{"compound": "hexagonal ZrO", "space_group": "P-62m", "method": "DFT-r2SCAN", "lattice constant a [Å]": 5.284, "lattice constant c [Å]": 3.194, "density [g/cm³]": 6.918, "mean distance to the nearest neighbour [Å]": 2.184}